{"compound": "amorphous SiO2 with a surface OH concentration of 4.1 × 10¹⁴ cm⁻²", "system": "etch step (*O)2SiF2 + ClF3(g) → (*O)SiF3 + *OClF2 (ClF3 breaking the Si-O back bond; once the site has reacted with 1 HF), at the silicon atom that originally has 1.57 and 1.58 Å Si-F bonds and 1.60 and 1.61 Å Si-O bonds, losing the 1.61 Å bond, 1.45 nm² per cell", "method": "r2SCAN+rVV10", "remark": "one patch of a glass that a learned potential made; one site of one small amorphous model; the surface is metastable, as it has a lower form; so low a frequency is only rough", "lower bound on the imaginary frequency of the transition state [cm⁻¹]": 92}